DFT results

ScZrCu6 [Pmm2] / r2SCAN / Im ε_inter at ħω = 0.5 eV 88 / Im ε_inter at ħω = 0.75 eV 43 / Im ε_inter at ħω = 1 eV 28 / Im ε_inter at ħω = 1.25 eV 21 / Im ε_inter at ħω = 1.5 eV 16 / Im ε_inter at ħω = 2 eV 13
TiTa₂Mn₃ [P4/mmm] / r2SCAN / Im ε_inter at ħω = 3 eV 30 / Im ε_inter at ħω = 5 eV 17